{"formula": "Zr(C2H5)F3(ads) → ZrF3(ads) + C2H5(ads) on Al-terminated ZrAl3-type ZrAl3(110)", "xc": "RPBE//rev-vdW-DF2", "forward activation barrier from the adsorbed reactant [eV]": 0.74}
{"formula": "Si2Cl6(ads) → SiCl2SiCl3(ads) + Cl(ads) on TiSi2(111) (C54 phase, Si termination, Si precoverage 8.8 nm⁻²)", "case": "A = 1.36 nm²", "xc": "rev-vdW-DF2", "remark": "this method missed its lab check on clean surfaces' barriers; DFT didn't follow the whole path", "forward activation barrier from the adsorbed reactant [eV]": 0.45, "activation barrier for the back reaction starting from separately adsorbed products [eV]": 1.09, "transition-state energy referenced to the vapor-phase reactant [eV]": -0.10, "TS energy shift, covered minus clean surface, gas-referenced [eV]": -0.02}
{"formula": "the reaction SiF2CH3* → SiFCH3* + F* on Ni/Si-terminated NiSi(010) (axes b < a < c)", "xc": "rev-vdW-DF2", "remark": "this method missed its lab check", "forward activation barrier from the adsorbed reactant [eV]": 0.41}
{"formula": "HCN* → CH* + N* on Al-precovered Al/Co-terminated CoAl(110) (14.3 Al/nm²)", "case": "A = 0.91 nm²", "xc": "rev-vdW-DF2", "remark": "this method missed its lab check on clean surfaces' barriers", "forward activation barrier from the adsorbed reactant [eV]": 0.89, "transition-state energy referenced to the vapor-phase reactant [eV]": -0.81, "TS energy shift, covered minus clean surface, gas-referenced [eV]": -0.13}
{"formula": "reaction Al(CH3CH(CH2)CH3)(Me-amd)* → Al(Me-amd)* + CH3CH(CH2)CH3* on Al-terminated Ni2Al3(10-11)", "case": "Me-amd: N,N'-dimethylacetamidinate", "xc": "optB88-vdW//rev-vdW-DF2", "remark": "the same calculation in rev-vdW-DF2 missed its lab check", "forward activation barrier from the adsorbed reactant [eV]": 1.73}
{"formula": "SiH2F2(a) → SiH2F(a) + F(a) on the Si-terminated (110) face of Mo5Si3", "xc": "r²SCAN+rVV10//rev-vdW-DF2", "remark": "the same calculation in rev-vdW-DF2 missed its lab check; it probably has a faster way to split", "forward activation barrier from the adsorbed reactant [eV]": 1.50, "transition-state energy referenced to the vapor-phase reactant [eV]": 0.11}
{"formula": "reaction HCOOH* → HCO* + OH* on Ir(111) precovered with 2.5 Me-amd per nm²", "case": "1.61 nm² cell, Me-amd: N,N'-dimethylacetamidinate", "xc": "RPBE//rev-vdW-DF2", "forward activation barrier from the adsorbed reactant [eV]": 1.08, "activation barrier for the back reaction starting from separately adsorbed products [eV]": 0.51}
{"formula": "reaction Ni(acac)2* → Ni(acac)* + acac* on Al-terminated NiAl(100)", "case": "acac: acetylacetonate", "xc": "r²SCAN+rVV10//rev-vdW-DF2", "remark": "the same calculation in rev-vdW-DF2 missed its lab check", "forward activation barrier from the adsorbed reactant [eV]": 0.47, "transition-state energy referenced to the vapor-phase reactant [eV]": -6.56}
{"formula": "reaction Mo(PhEt)2* → Mo(PhEt)* + PhEt* on Mo(321) precovered with 9.0 NH per nm²", "case": "1.67 nm² cell, PhEt: ethylbenzene", "xc": "optB88-vdW//rev-vdW-DF2", "remark": "the same calculation in rev-vdW-DF2 missed its lab check on clean surfaces' barriers; the saddle has no imaginary mode on a rigid slab; the layer rearranges into a higher form than its reference, and a lower one may exist; the search may have missed a lower arrangement of the layer; getting through the layer probably has a higher barrier", "forward activation barrier from the adsorbed reactant [eV]": 0.35, "transition-state energy referenced to the vapor-phase reactant [eV]": -0.55}
{"formula": "bond-breaking step RuCl2(CO)3* → RuCl(CO)3* + chlorine adatom on ruthenium (0001) with a preadsorbed CO density of 7.9 nm⁻²", "case": "A = 1.02 nm²", "xc": "rev-vdW-DF2", "remark": "this method missed its lab check on clean surfaces' barriers", "forward activation barrier from the adsorbed reactant [eV]": 0.25, "transition-state energy referenced to the vapor-phase reactant [eV]": -2.42, "TS energy shift, covered minus clean surface, gas-referenced [eV]": 2.38}
{"formula": "the reaction Co(acac)2* → Co(acac)* + acac* on Si-terminated CoSi2(111) precovered with 16.1 Si per nm²", "case": "1.49 nm² cell, acac: acetylacetonate", "xc": "optB88-vdW//rev-vdW-DF2", "remark": "the same calculation in rev-vdW-DF2 missed its lab check on clean surfaces' barriers; the barrier may be too high, as the path starts above the reactants' lowest state; the program warned about an electronic state", "forward activation barrier from the adsorbed reactant [eV]": 0.96, "transition-state energy referenced to the vapor-phase reactant [eV]": -1.21, "TS energy shift, covered minus clean surface, gas-referenced [eV]": 0.13}
{"formula": "cleavage of CH3C* into CH2C* and H* on Al/Cu-terminated η2-CuAl(001) (setting with b shortest and a longest)", "xc": "optB88-vdW//rev-vdW-DF2", "remark": "the same calculation in rev-vdW-DF2 missed its lab check", "forward activation barrier from the adsorbed reactant [eV]": 1.27}
{"formula": "the reaction ScCp2Cl* → ScCpCl* + (Cp)* on Al/Sc-terminated Al3Sc(111) precovered with 10.3 H per nm²", "case": "2.03 nm² cell", "xc": "r²SCAN+rVV10//rev-vdW-DF2", "remark": "the same calculation in rev-vdW-DF2 missed its lab check on clean surfaces' barriers; DFT didn't follow the whole path", "forward activation barrier from the adsorbed reactant [eV]": 1.14}
{"formula": "reaction Mo(C6H6)* → Mo(cyclo[CCHCHCHCHCH])* + H* on Si-terminated Mo3Si(110) precovered with 17.7 Si per nm²", "case": "A = 1.35 nm²", "xc": "optB88-vdW//rev-vdW-DF2", "remark": "the same calculation in rev-vdW-DF2 missed its lab check on clean surfaces' barriers; the barrier may be far too high, as the path may not begin at the reactant's lowest pose; the surface itself rearranges; the search may have missed a lower arrangement of the layer; the barrier may be too low, as DFT didn't follow the whole path", "forward activation barrier from the adsorbed reactant [eV]": 1.66}
{"formula": "reaction Cu(Me-amd)* → Cu(CH3NC(CH3)NCH2)* + H* on Al-terminated θ-CuAl2(001) precovered with 2.7 CH3CH(CH2)CH3 per nm²", "case": "1.46 nm² cell, Me-amd: N,N'-dimethylacetamidinate", "xc": "r²SCAN+rVV10//rev-vdW-DF2", "remark": "the same calculation in rev-vdW-DF2 missed its lab check on clean surfaces' barriers; the surface itself rearranges; the layer rearranges into a higher form than its reference, and a lower one may exist; the search may have missed a lower arrangement of the layer", "forward activation barrier from the adsorbed reactant [eV]": 0.80, "transition-state energy referenced to the vapor-phase reactant [eV]": -4.25, "TS energy shift, covered minus clean surface, gas-referenced [eV]": 0.02}
{"formula": "CH3CCCCH2* → CH3CC* + CH2C* on the Al/Rh-terminated RhAl(110) surface with 15.8 preadsorbed Al atoms/nm²", "case": "A = 1.01 nm²", "xc": "rev-vdW-DF2", "remark": "this method missed its lab check on clean surfaces' barriers; the surface itself rearranges; only an estimate, as no saddle converged", "forward activation barrier from the adsorbed reactant [eV]": 1.22, "activation barrier for the back reaction starting from separately adsorbed products [eV]": 1.21}
{"formula": "cleavage of Si2Cl6* into SiCl2SiCl3* and Cl* on CoSi(100) with Co/Si termination and 1.9 preadsorbed Cp per nm²", "case": "A = 1.56 nm²", "xc": "rev-vdW-DF2", "remark": "this method missed its lab check on clean surfaces' barriers", "forward activation barrier from the adsorbed reactant [eV]": 0.12, "transition-state energy referenced to the vapor-phase reactant [eV]": -1.80}
{"formula": "splitting of surface-bound C2H5 into surface-bound CH3 and CH2 on the Si-terminated (210) face of HfSi (b shortest, a longest)", "xc": "rev-vdW-DF2", "remark": "this method missed its lab check", "forward activation barrier from the adsorbed reactant [eV]": 1.31}
{"formula": "dissociation of adsorbed Nb(CH3)3Cl2 into adsorbed Nb(CH3)2Cl2 and CH3 on Si-terminated NbSi2(10-12) with 7.8 preadsorbed Cl atoms per nm²", "case": "A = 1.53 nm²", "xc": "RPBE//rev-vdW-DF2", "remark": "the surface itself rearranges; an adsorbed state may be short-lived; the layer has a lower arrangement that the search missed; DFT didn't follow the whole path; the reactant is unbound in this method, so this means little", "forward activation barrier from the adsorbed reactant [eV]": 1.35}
{"formula": "reaction Mo(C6H6)2* → Mo(cyclo[CCHCHCHCHCH])(C6H6)* + H* on Si-terminated tetragonal MoSi2(112) precovered with 4.8 CH3 per nm²", "case": "A = 1.65 nm²", "xc": "rev-vdW-DF2", "remark": "this method missed its lab check on clean surfaces' barriers; the barrier may be too high, as the path starts above the reactants' lowest state; the barrier may be too low, as DFT didn't follow the whole path; DFT didn't follow the whole path", "forward activation barrier from the adsorbed reactant [eV]": 1.45, "transition-state energy referenced to the vapor-phase reactant [eV]": 0.88}
{"formula": "Ni(CH2CHCH2)2(ads) → Ni(CH2CHCH2)(CH2CCH2)(ads) + H(ads) on Ni-terminated δ-Ni2Si(100) (axes b < a < c), Si-precovered at 13.4 nm⁻²", "case": "A = 1.05 nm²", "xc": "optB88-vdW//rev-vdW-DF2", "remark": "the same calculation in rev-vdW-DF2 missed its lab check on clean surfaces' barriers; the surface itself rearranges; the barrier may be far too high, as the path may not begin at the reactant's lowest pose; DFT didn't follow the whole path", "forward activation barrier from the adsorbed reactant [eV]": 1.49}
{"formula": "reaction Hf(cyclo[CCHCHCHCH])(NH)* → Hf(NH)* + cyclo[CCHCHCHCH]* on Hf/N-terminated HfN(100)", "xc": "r²SCAN+rVV10//rev-vdW-DF2", "remark": "the same calculation in rev-vdW-DF2 missed its lab check; a much lower path may exist; DFT didn't follow the whole path; the saddle is mainly another motion than the bond's breaking", "forward activation barrier from the adsorbed reactant [eV]": 2.23}
{"formula": "the reaction Sc(N(CH3)2)2* → Sc(CH3NCH2)(N(CH3)2)* + H* on Sc/Si-terminated ScSi(010) (axes c < a < b)", "xc": "optB88-vdW//rev-vdW-DF2", "remark": "the same calculation in rev-vdW-DF2 missed its lab check; the barrier may be too low, as DFT didn't follow the whole path", "forward activation barrier from the adsorbed reactant [eV]": 0.55}
{"formula": "splitting of HCOOH* into co-products HCO* and OH* on the (111) face of platinum", "xc": "rev-vdW-DF2", "remark": "this method missed its lab check", "forward activation barrier from the adsorbed reactant [eV]": 0.82, "transition-state energy referenced to the vapor-phase reactant [eV]": 0.21}
{"formula": "reaction Al(hfac)(CH3)2* → Al(CH3)2* + hfac* on Cu(111)", "case": "hfac: hexafluoroacetylacetonate", "xc": "r²SCAN+rVV10//rev-vdW-DF2", "remark": "the same calculation in rev-vdW-DF2 missed its lab check; only an estimate, as no saddle converged", "forward activation barrier from the adsorbed reactant [eV]": 0.99, "transition-state energy referenced to the vapor-phase reactant [eV]": 0.16}
{"formula": "the reaction Rh(cod)(Cp)* → Rh(cod)* + (Cp)* on Rh(111) precovered with 1.3 (Cp) per nm²", "case": "1.57 nm² cell, cod: 1,5-cyclooctadiene", "xc": "r²SCAN+rVV10//rev-vdW-DF2", "remark": "the same calculation in rev-vdW-DF2 missed its lab check on clean surfaces' barriers; the path may rise further; only an estimate, as no saddle converged; the slab's lower magnetic state isn't used", "forward activation barrier from the adsorbed reactant [eV]": 0.63}
{"formula": "Cl-transfer step from adsorbed WCl3 to the W(110) surface, WCl3* → WCl2* + Cl*", "xc": "rev-vdW-DF2", "remark": "this method missed its lab check; the saddle is mainly another motion than the bond's breaking", "forward activation barrier from the adsorbed reactant [eV]": 0.41}